First-principles data

Formula, Space group, Case, Functional, Photodiode 3 dB bandwidth [GHz], Quantum efficiency under 378 nm illumination [%], Bandwidth-efficiency product (BEP) [GHz], Saturation current density J_sat [A/cm²]
KSiB3, R-3m, "wavelength: 378, thickness: 2000, diameter: 50, bias: 3, gap: HSE06, bands: semilocal", "a photodiode's simulation (drift-diffusion, with HSE06's gap and AMSET on r2SCAN's bands)", 10.31, 93, 9.60, 975.9